With r2SCAN, we obtain for CuZnAl (P21/m) a wavelength (dip in reflectance) of 740 nm and a reflectance (dip in reflectance) of 68 %.
Calculations on Hf3Al (Pm-3m) with r2SCAN yield a wavelength (dip in reflectance) of 670 nm and a reflectance (dip in reflectance) of 55 %.